First-principles data

Crystal; Symmetry; System; Method; Remark; Maximum zone-center phonon frequency (no LO-TO splitting) [1/cm]
Sn3ZnO4; Amm2; -3% biaxial strain in the (001) plane; r²SCAN+D3(BJ); without LO-TO splitting; 582
PdCo3Si4; R3; -; PET-OMAD-S (machine-learned potential); without LO-TO splitting; 412
BaAg2Se2; I4/mmm; -; PBEsol; without LO-TO splitting; 166
Cs2HfI6; Fm-3m; -; r2SCAN; without LO-TO splitting; 150
In2Ga5P3As4; R3m; -; PBEsol; without LO-TO splitting; 361
Ag2ZnGeS4; I-42m; -; PET-OMat-S (machine-learned potential); without LO-TO splitting; 350
In3Al3Sb2As4; P3m1; -3% biaxial strain in the (11-20) plane, other dimensions held; MACE-MPA-0 (machine-learned potential); without LO-TO splitting; 369
ScHfV2P2; I4mm; -; r2SCAN; without LO-TO splitting; 378